Simulation summary

Crystal & System & Method & Remark & Core-level C 1s binding-energy shift (relative to C bonded to 2 H, C and Zn in gaseous ZnEt2, after adding the adsorbate-free surface's work function) [eV] \\
\hline
clean (111) surface of rhodium & C atom (in C2H5Zn; bonded to 2 H, C and Zn) of reacted ZnEt2 (split into C2H5Zn (on Rh) and C2H5 (on Rh)), surface coverage 1.01 nm⁻² & RPBE ΔSCF on r2SCAN+rVV10 geometries & not checked against measurements; other products may be lower; a charge-transfer final state, so the main line may lie higher & -1.36 \\